Compound, Space group, Method, Highest spin moment of any atom [Bohr magnetons]
Sr₃Fe₂MoO₉, "C2/m, #12", PBE+U, 4.250